Computed values

## aqueous conversion of [AsO2(C3H2O4)(OH)]²⁻ (tetrahedral, singlet, ligand bound by 1 carboxyl O) to [As(C3H2O4)(OH)5]²⁻ (octahedral, singlet, ligand bound by 1 carboxyl O), balanced by liquid water; ligand, in any protonation state: malonate
PBE0-D3(BJ)/SMD//B3LYP-D4 with no outer waters results
remark: not checked against measurements
standard free energy change ΔG° at 25 °C: 23.5 kJ/mol

## intact Hf-O bond near the interface of amorphous HfO2 on single-layer WSe2, 2.4 Å into the amorphous HfO2 from interface 1, total charge 0, reaction: Hf-O + HF → Hf-F + H-O
HISS results
remark: one path at one site in one model; not checked against measurements
forward reaction barrier: 1.09 eV
back-reaction barrier, Eb,rev: 1.39 eV
ΔE_rxn: -0.30 eV

## polar orthorhombic (Pca21) HfO2 with La on 6.25% of the cation sites and compensating vacancies on 1.56% of the O sites, clamped to the polar phase's (111) plane at -1% biaxial strain, in its own lowest orientation, one quasi-random Hf30La2O63 cell
DFT-r2SCAN results
remark: not checked against measurements
energy relative to the polar orthorhombic Pca2_1 film: 0.0 meV per formula unit

## Si2Cl6 at Ni-terminated Ni2Si(100) (δ phase, b < a < c axis convention) precovered by 3.8 CO per nm², supercell area of 1.05 nm²
r2SCAN+rVV10//rev-vdW-DF2 results
remark: the same calculation in rev-vdW-DF2 missed its lab check on clean surfaces; it binds differently on the clean surface
E_ads − E_ads(clean surface), positive if weaker: 0.61 eV